Task: estimate the HISS+SOC result for AlCu3 in P6_3/mmc.
Answer: calculated band gap 0.00 eV

Task: estimate the PBEsol+DMFT result for Nb4Ir in I4/m.
Answer: largest lasting moment of a d shell in the paramagnet 0.044 μB, largest instantaneous moment of a d shell 1.726 μB and mass enhancement of the quasiparticles 1.083